Cd₃Hg₃SSe₅ (space group P3m1)
functional: DFT (r2SCAN)
remark: doubtful: it includes the strain energy of another functional's geometry
formation energy per atom: -0.51 eV atom⁻¹

UAsTe (space group P4/nmm)
functional: r2SCAN-L
remark: doubtful: it includes the strain energy of another functional's geometry
formation energy per atom: -0.95 eV atom⁻¹

CaHfN2 (space group I41/amd)
functional: RPA@r2SCAN
formation energy per atom: -1.58 eV atom⁻¹

IrCo2Pt2 (space group P4/n)
functional: BEEF-vdW
remark: doubtful: it includes the strain energy of another functional's geometry
formation energy per atom: 0.03 eV atom⁻¹

Au3PS4 (space group I-42m)
functional: rSCAN
remark: doubtful: it includes the strain energy of another functional's geometry
formation energy per atom: 0.00 eV atom⁻¹

Mo₃C₂ (space group P4/mbm)
functional: mBEEF
formation energy per atom: 0.33 eV atom⁻¹
experiment: Mo3C2 (phase not stated): formation enthalpy = -64 kJ/mol

TiTaMoCo (space group F4̄3m)
functional: DFT (r2SCAN)
formation energy per atom: -0.20 eV atom⁻¹

Cs₂CdSnTeSe₃ (space group Cmc2₁)
functional: SevenNet-l3i5 (machine-learned potential)
formation energy per atom: -0.81 eV atom⁻¹

Fe₅In (space group Cmmm)
functional: DFT (r2SCAN)
remark: doubtful: it includes the strain energy of another functional's geometry
formation energy per atom: 0.13 eV atom⁻¹

Ca2IrInO6 (space group C2/m)
functional: WC
remark: doubtful: it includes the strain energy of another functional's geometry
formation energy per atom: -1.90 eV atom⁻¹

PbCd4S3Se2 (space group C2/m)
functional: DFT (r2SCAN)
formation energy per atom: -0.68 eV atom⁻¹

Pt₂CuAl (space group P4/mmm)
functional: SevenNet-0 (machine-learned potential)
formation energy per atom: -0.70 eV atom⁻¹

NaAlS₂ (space group I4̄2d)
functional: RPA@r2SCAN
formation energy per atom: -1.57 eV atom⁻¹

MnAl (space group Imma), FM spin arrangement
functional: AM05
remark: doubtful: it includes the strain energy of another functional's geometry
formation energy per atom: -0.19 eV atom⁻¹
experiment: MnAl (phase not stated): formation enthalpy = -43.4 kJ/mol, or -0.225 eV/atom

RbCuGaF₆ (space group P312)
functional: DFT (PBEsol)
formation energy per atom: -2.31 eV atom⁻¹

MgFe2B2 (space group I4/mmm)
functional: hybrid DFT (HSE06)
remark: doubtful: it includes the strain energy of another functional's geometry
formation energy per atom: 0.09 eV atom⁻¹

Cs4RbKP2 (space group P-6m2)
functional: hybrid DFT (HSE06)
formation energy per atom: -0.17 eV atom⁻¹

PbHgSn₂SeS₃ (space group Cm)
functional: DFT (PBEsol)
formation energy per atom: -0.38 eV atom⁻¹

C12H16Cl2CuN4O2 (space group P-1)
functional: DFT (PBEsol)
remark: doubtful: it includes the strain energy of another functional's geometry
formation energy per atom: -0.22 eV atom⁻¹

Pb₃CGe₂ (space group P4̄m2)
functional: PBEsol+D3(BJ)
remark: doubtful: it includes the strain energy of another functional's geometry
formation energy per atom: 0.83 eV atom⁻¹

TiV₃In₂C₂ (space group P3m1)
functional: RPA@r2SCAN
formation energy per atom: -0.48 eV atom⁻¹

W₂GaC (space group R3m)
functional: DFT (r2SCAN)
formation energy per atom: 0.08 eV atom⁻¹

Zr₁₀NbW (space group P1̄)
functional: PET-OMat-S (machine-learned potential)
formation energy per atom: 0.07 eV atom⁻¹

Mo₅CrN₆ (space group C2/m)
functional: PET-OMat-S (machine-learned potential)
formation energy per atom: -0.27 eV atom⁻¹

MnPtGe (space group P6₃/mmc)
functional: DFT (PBEsol)
formation energy per atom: -0.28 eV atom⁻¹

Pb2Cd4Se3Te3 (space group Cm)
functional: DFT (r2SCAN)
formation energy per atom: -0.51 eV atom⁻¹

FeTl₃ (space group P4₂/mnm)
functional: AM05
remark: doubtful: it includes the strain energy of another functional's geometry
formation energy per atom: 0.29 eV atom⁻¹

CBrN (space group R3m)
functional: MACE-MPA-0+D3(BJ) (machine-learned potential)
formation energy per atom: 0.30 eV atom⁻¹
experiment: CBrN (Pmmn): formation enthalpy = 32.5 kcal/mol (298 K, alkaline hydrolysis calorimetry)

MgCdHg₂S₄ (space group P4mm)
functional: PBEsol+D3(BJ)
remark: doubtful: it includes the strain energy of another functional's geometry
formation energy per atom: -0.63 eV atom⁻¹

Cu₄P₃Te₄ (space group P1̄)
functional: LAK
remark: doubtful: it includes the strain energy of another functional's geometry
formation energy per atom: -0.06 eV atom⁻¹

Ta₃Nb₂VAs₃P₃ (space group C2)
functional: PET-OMat-S (machine-learned potential)
formation energy per atom: -0.71 eV atom⁻¹

Ni₅PdGe₃ (space group Amm2)
functional: DFT (PBEsol)
formation energy per atom: -0.37 eV atom⁻¹